Computed values

formula, space group, method, remark, energy of formation [eV/atom]
Pt4WNb3Si4, "Pm, No. 6", LDA, doubtful: it includes the strain energy of another functional's geometry, -0.72